{"compound": "LaMg₂TaN₄", "space_group": "Pmn2₁, no. 31", "method": "r2SCAN meta-GGA", "heat of formation [eV/atom]": -1.36}